Computed values

[r²SCAN] AlN, Co at the Al position (CoAl), in its lowest form at each charge (remark: not checked against measurements): relaxation volume (charge -1, Fermi level at the valence band top) = 3.7 Å³, relaxation volume (charge -1, Fermi level at the conduction band bottom) = -3.0 Å³, slope of the formation energy with tensile biaxial strain in the (001) plane (charge -1, Fermi level at the valence band top) = -175 meV/%, slope of the formation energy with tensile strain under uniaxial stress along [100] (charge -1, Fermi level at the valence band top) = -62 meV/%
[DD-PBE0 on r2SCAN+rVV10 geometries] anatase TiO2 co-doped with 2 Sc on Ti and 2 F on O sites per 8 formula units, lowest arrangement found, stress-free, space group C2/m (remark: not checked against measurements): calculated band gap = 4.05 eV
[r2SCAN+rVV10] rhombohedral MoS2, Cr interstitial (Cr_i) (remark: a lower state may be missing): unpaired electrons (charge +2) = 4, unpaired electrons (charge +1) = 5, unpaired electrons (charge 0) = 4, local moment on the Cr atom (charge +2, in its PAW sphere) = 3.18 μB, local moment on the Cr atom (charge +1, in its PAW sphere) = 3.43 μB, local moment on the Cr atom (charge 0, in its PAW sphere) = 3.40 μB
[CCSD(T)//PBE0-D3(BJ)] gas-phase reaction Zn(OiPr)2 + H2O → Zn(OH)(OiPr) + iPrOH (remark: not checked against measurements; the saddle lies below the separated products; the reactants first form a complex; the barrier from the reactants' complex may be much higher): activation enthalpy at 298 K (one step, from separated reactants) = -26.4 kJ/mol
[GGA-PBEsol] single copper adatom on Ru(0001) whose surface layer is a quarter Sn (remark: the added element's arrangement is assumed): distance to the nearest Ru atom (at the easiest hop's saddle) = 2.35 Å, height above the clean surface's outermost atom (at the easiest hop's saddle) = 1.59 Å, Bader charge (at the easiest hop's saddle) = 0.03 e, magnitude of its Hirshfeld spin moment (at the easiest hop's saddle) = 0.00 μB
[r2SCAN+rVV10] clean Cu(111), reaction RuO4 → RuO3* + O* at a full inhibitor layer of 1,2,4-triazole (bound by triazole → C2H2N3* + ½ H2; 5.4 per nm²), less one molecule per cell,, 1.48 nm² cell (remark: an unconfirmed saddle; the inhibitors move aside, over an unknown barrier): reacting Ru-O distance at the transition state = 2.43 Å, reacting Ru-Cu distance at the transition state = 2.67 Å, reacting O-Cu distance at the transition state = 1.90 Å
[harmonic transition-state theory on rev-vdW-DF2] SiH3SiHSiH3(ads) → SiH3SiH(ads) + SiH3(ads) on CoSi2(111) with Si termination (remark: this method missed its lab check on barriers; the saddle has no imaginary mode on a rigid slab): log10 of the backward rate constant in s⁻¹ (300 °C, per site at unit coverages) = 8.5
[ωB97M-V//PBE0-D3(BJ)] gas-phase reaction GeCl4 + HF → GeFCl3 + HCl (remark: not checked against measurements; the barrier from the reactants' complex may be much higher): activation enthalpy at 298 K (one step, from separated reactants) = 112.0 kJ/mol, Gibbs energy of activation at 298 K and 1 bar (one step, from separated reactants) = 150 kJ/mol, Gibbs energy of activation at 500 K and 1 bar (one step, from separated reactants) = 177 kJ/mol, Gibbs energy of activation at 700 K and 1 bar (one step, from separated reactants) = 205 kJ/mol
[r2SCAN+rVV10] isolated slab with 8 metal-atom layers built from bulk ferroelectric Pca21 ZrO2 in the (110) orientation, polar axis c, with 3 × (O added as a peroxide) on each face per 37 Å² cell (remark: not checked against measurements): effective coordination number in cation layer 1 (counted from the surface, mean of both faces) = 6.7, effective coordination number in cation layer 2 (counted from the surface, mean of both faces) = 6.9, effective coordination number in cation layer 3 (counted from the surface, mean of both faces) = 6.8, effective coordination number in cation layer 4 (counted from the surface, mean of both faces) = 6.7
[rev-vdW-DF2] CH3CH2OH(ads) → CH3CH2O(ads) + H(ads) on Mo(110) at a Br precoverage of 5.3 nm⁻², 1.12 nm² cell (remark: the layer rearranges into a higher form than its reference, and a lower one may exist): O-H distance in the transition state (breaking bond) = 1.21 Å, magnitude of the transition state's imaginary frequency (rigid slab) = 1243 cm-1, net Bader charge on the adsorbate in the transition state = -0.34 e, zero-point correction to the forward barrier = -0.18 eV
[PBE0-D3(BJ) on r2SCAN+rVV10 geometries] amorphous Si28B6P4O75 (BPSG, 3 B : 2 P : 14 Si), one N2 molecule (remark: not checked against measurements; the glass is a bond-switching model): barrier to permeation (highest point of the easiest path through the glass, relative to the free gas, median over 5 cells) = 0.97 eV, barrier to diffusion (highest point of the easiest path through the glass, relative to the lowest site, median over 5 cells) = 1.18 eV
[optB88-vdW//rev-vdW-DF2] reaction Ir(acac)* + O* → Ir(CH3C(O)CC(CH3)O)* + OH* on Ir(111), acac: acetylacetonate (remark: this method puts whole depositions too far uphill): reaction energy (each species adsorbed separately) = 0.15 eV
[r2SCAN+rVV10] BH3 on clean Si(100)-p(2×2) with buckled dimers, coverage 0.85 per nm², intact (remark: partly dissociated, with a bond stretched by over 18%): shortest bond from adsorbate B to surface Si = 2.03 Å, shortest bond from adsorbate H to surface Si = 1.61 Å, largest change in B-H bond length on adsorption = 0.233 Å
[r2SCAN on r2SCAN+rVV10 geometries] clean amorphous InGaZnO4, O atom (bonded to N) of intact adsorbed N2O, coverage 0.86 per nm² (remark: one small patch, and a learned potential made the glass; less sure, as electrons probably drifted into a level that the hole pulls down): Bader charge of O (with the core hole, counting its charge) = -0.21 e, adsorbate's gain of Bader electrons with the core hole (which overstates the charge transfer) = 0.34
[HSE06 on r2SCAN geometries] a-InGaZnO (In:Ga:Zn = 3:1:2), In atom (bonded to 5 O at 2.04 to 2.23 Å), defect-free, quenched sample 3 (remark: such values missed their lab check, which had only other elements; a learned potential made the glass): quadrupole coupling C_Q of ¹¹⁵In = 394 MHz
[r2SCAN-D4//ωB97X-D3(BJ)] vapor-phase oxidative addition (OA) step CuCl + CH3OH → CuH(CH3O)Cl (remark: the same calculation in ωB97M-V missed its lab check on activation energies): activation enthalpy at 298 K (from separated reactants, triplet path) = 188.4 kJ/mol